We ran TM on Fe4AsPO11 [P1] (remark: not the ground state; doubtful: it includes the strain energy of another functional's geometry) and found that its alloy formation enthalpy from the P-1 parent compounds Fe4As2O11 and Fe4P2O11 is 3.886 meV/atom.

When a KRb4F5(001) slab [I4/m] (11.1 Å film) is calculated with rev-vdW-DF2, the EA is 1.13 eV.

When Y2Ir4RhB4 [Fmmm] is calculated with SevenNet-0 (machine-learned potential), the bulk elastic modulus is 208 GPa.

We ran r2SCAN+D3(BJ) on the Sb_S defect (site 2 of 2) in 3R-MoS2 (1 in 32) and found that its lattice constant a is 3.186 Å, its c lattice constant is 18.36 Å, its doped-site bond distance d_avg, averaged over the 3 nearest neighbours is 2.720 Å and its per-atom volume change ΔV/V_0 is 0.491 %.

We ran PET-OMAD-S (machine-learned potential) on Ga2GeSe [I-42d] and found that its ΔE_f is -0.27 eV per atom.

When NiRhV6 [Pm-3] is calculated with PET-OMat-S (machine-learned potential), the speed of sound (longitudinal, polycrystalline) is 6.550 km/s, the polycrystalline shear wave velocity is 3.502 km/s and the Θ_D (elastic) is 492.8 K.

When the (11-20) surface of IrB [P-6m2] (7.5 Å film) is calculated with HSE (remark: doubtful: it includes the strain energy of another functional's geometry), the surface formation energy is 2.38 J/m².

We ran BEEF-vdW on a BiSc6Se3(010) slab [P2_1/m] (7.7 Å film) and found that its density of electronic states g(E) within roughly 0.2 eV on either side of the Fermi level is 1.174 states/eV per atom.

We ran GGA-PBEsol on the neutral V_Al defect in Al2SrBa2As4 [P-1] (36-atom cell) (remark: doubtful) and found that its total spin magnetic moment of the cell is 0.500 μ_B and its largest local spin magnetic moment μ_spin is 0.054 μ_B.

We ran r²SCAN on Sc6GeTe5 [C2/m] and found that its minimum interatomic distance is 2.654 Å.

We ran r²SCAN on GaCuPd [I4mm] and found that its ΔE_f is -0.34 eV per atom.

When In3Si3PTe8 [C2/m] (far pair) is calculated with r2SCAN+D3(BJ), the energy of the pair relative to the two isolated defects is -0.110 eV.

We ran r²SCAN on Y2SrF8 [C2/m] and found that its optical absorption threshold at 10 per micron is 9.098 eV, its reflectance (589 nm) is 4.686 %, its refractive index n (λ = 589 nm) is 1.553, its optical constant k at λ = 589 nm is 0.000, its refractive index n (λ = 193 nm) is 1.676 and its optical constant k at λ = 193 nm is 0.000.

We ran r²SCAN on the I_Se defect (site 3 of 4) in ZnCd2SSe2 [Pm] (1 in 8) and found that its substitution energy is 1.49 eV.

When the (11-20) surface of RbScS2 [R-3m] (9.5 Å film) is calculated with HSE, the avg. NN distance r_NN is 2.704 Å, the film thickness (nucleus to nucleus) is 8.816 Å and the minimum interatomic distance is 2.436 Å.

We ran r²SCAN on Hf substituting for Ti in TiRhAs [Pnma] (1 in 8) and found that its substitution energy is -0.21 eV.

We ran GGA-PBEsol on a double perovskite IrCeSr2O6(010) slab (11.7 Å film) and found that its E_vac − E_F is 4.11 eV.

We ran GGA-PBEsol on an UNa2O3(010) slab [C2/m] (5.1 Å film) (remark: doubtful) and found that its E_vac − E_F is 2.27 eV.

We ran GGA-PBEsol on Cu7Ni5 [P3m1] and found that its density of electronic states g(E) within roughly 0.4 eV on either side of the Fermi level is 0.924 states/eV per atom and its largest local spin magnetic moment μ_spin is 0.487 μ_B.

We ran GGA-PBEsol on an ultrathin sheet of Mo3NbS4Se4 and found that its E_vac − E_F is 5.61 eV.

We ran HSE on an ultrathin sheet of CoAuF6 [P-1] (3 layers) and found that its magnetic moment is 0.50 Bohr magnetons per atom.

We ran DFT-LDA on a neutral Ba interstitial in Ba6PtS5 [C2/m] (36-atom cell, from the pure elements) (remark: doubtful: it includes the strain energy of another functional's geometry) and found that its defect formation energy is 2.08 eV.

We ran r²SCAN on ZnSiO3 [Ibam] and found that its lattice constant a is 9.375 Å, its length of lattice vector b is 10.87 Å, its c lattice constant is 5.483 Å, its avg. NN distance r_NN is 1.684 Å and its mean Si–neighbor distance (4 nearest neighbors) is 1.623 Å.

We ran GGA-PBEsol on the neutral V_As defect (site 3 of 7) in Ga2In5As7 [R3m] (42-atom cell, from the pure elements) (remark: doubtful: it relaxed to a cell whose proportions differ from the given one's by over 8%) and found that its defect formation energy is 2.18 eV.

When Pt2Co [I4_1/amd] is calculated with PET-OMat-S (machine-learned potential), the volume is 14.3 Å^3/atom.

We ran GGA-PBEsol on a hR24-WB3(10-10) slab (6.0 Å film) and found that its E_vac − E_F is 5.42 eV.

We ran HSE on Al2CaS2Se2 [Cccm] and found that its lattice constant a is 6.095 Å, its length of lattice vector b is 10.35 Å and its c lattice constant is 10.54 Å.

We ran GGA-PBEsol on IrScO4 [P2_1/c] and found that its density of electronic states g(E) within roughly 0.4 eV on either side of the Fermi level is 0.575 states/eV per atom.

When the Pd_Ru defect in Ru2SrP2 [I4/mmm] (1 in 10) is calculated with HSE, the substitution energy is 0.49 eV.

We ran GGA-PBEsol on Zn substituting for Ge in Sr3Ga2GeSi [C2] (1 in 5) and found that its substitution energy is 1.32 eV.

We ran HSE on the S_Cl defect in LuLiRb2Cl6 [Fm-3m] (1 in 24) and found that its calculated widest DOS gap near the Fermi level E_F is 3.864 eV, its calculated occupied-unoccupied gap is 1.781 eV, its total spin magnetic moment of the cell is 1 μ_B and its largest local spin magnetic moment μ_spin is 0.508 μ_B.

We ran HSEsol on a (001) film of Hf2O (about 8 Å thick) and found that its density of electronic states g(E) within roughly 0.2 eV on either side of the Fermi level is 0.470 states/eV per atom.